DFT results

formula & symmetry & experiment & method & remark & static permittivity \\
\hline
BiSb3Te6 & P21/m, no. 11 & - & r2SCAN and r2SCAN+rVV10 & - & 66 \\
CuMoF6 & P-1, no. 2 & - & PBEsol+U & - & 7 \\
Ba2ScO3F & I4mm, no. 107 & - & DFT-r2SCAN & - & 18 \\
YS2 & C2/m, no. 12 & - & DFT-r2SCAN & - & 11 \\
Eu(SO4)(OH) & P21/c, no. 14 & - & r2SCAN and HSE06 & - & 11 \\
La2YIn3Te6 & C2/m, no. 12 & - & r2SCAN and r2SCAN+rVV10 & - & 24 \\
YMnF5 & C2/c, no. 15 & - & r2SCAN+U and HSE06 & - & 8 \\
Rb3PO4 & Pnma, no. 62 & - & DFT-r2SCAN & - & 7 \\
anatase HfO2 & I41/amd, no. 141 & HfO2 (phase not stated): static permittivity 25 (298 K) & DFT-r2SCAN & - & 13 \\
SrCaMgAsP & Cmc21, no. 36 & - & r2SCAN and r2SCAN+rVV10 & - & 14 \\
SrRu2O6 & P63/mcm, no. 193 & - & r2SCAN and HSE06 & - & 17 \\
TiVO3 & R3c & - & r2SCAN+U and HSE06 & - & 31 \\
Cd3ZnSe4 & P-43m & - & r2SCAN and r2SCAN+rVV10 & - & 10 \\
Sr2CaBiN & P4/mmm, no. 123 & - & r2SCAN and r2SCAN+rVV10 & - & 28 \\
Ag2TiF6 & P-31m, no. 162 & - & DFT-r2SCAN & has imaginary modes & 9 \\
P2Te2O9 & Cc, no. 9 & - & DFT-r2SCAN & - & 15 \\
YAgW2O8 & C2/m, no. 12 & - & DFT-r2SCAN & - & 16 \\
Sn2IF3 & C2221, no. 20 & - & DFT-r2SCAN & - & 27 \\
Pb3Zn3(TeO6)(PO4)2 & P321, no. 150 & - & DFT-r2SCAN & - & 20 \\
ordered Cd0.25Zn0.75O & Pmn21, no. 31 & - & DFT-r2SCAN & - & 10 \\
SrZrWO6 & P-31c, no. 163 & - & DFT-r2SCAN & - & 19 \\
CuPS4 & C2/c, no. 15 & - & r2SCAN and r2SCAN+rVV10 & - & 8 \\
CsK2Fe3(P2O7)2Cl & P-1, no. 2 & - & r2SCAN+U and HSE06 & - & 8 \\
SrAg2F6 & P21/m, no. 11 & - & r2SCAN and HSE06 & - & 7 \\